First-principles data

wurtzite AlN [P63mc], C on N's site next to Zr on Al's site, charge -1, spin 1/2, about Cs symmetry, nucleus: Al with 1 C at 1.91 Å and 3 N at 1.91 to 1.93 Å, 3.29 Å from the atom with the most spin / hybrid DFT (HSE06) (remark: rough, as it's sensitive to the k-mesh; the isotropic part lacks core polarization) / principal ²⁷Al hyperfine coupling of smallest magnitude: 24.7 MHz / principal ²⁷Al hyperfine coupling of second-largest magnitude: 24.8 MHz / largest-magnitude principal component of A(²⁷Al): 30.3 MHz
alpha-Al2O3 [R-3c], C on Al's site next to Zr on Al's site, charge -1, spin 1/2, about C1 symmetry, nucleus: Al with 6 O at 1.81 to 1.97 Å, 2.68 Å from the atom with the most spin / hybrid DFT (HSE06) (remark: this charge is never the stable one; the isotropic part lacks core polarization) / principal ²⁷Al hyperfine coupling of smallest magnitude: 56.5 MHz / principal ²⁷Al hyperfine coupling of second-largest magnitude: 56.9 MHz / largest-magnitude principal component of A(²⁷Al): 65.5 MHz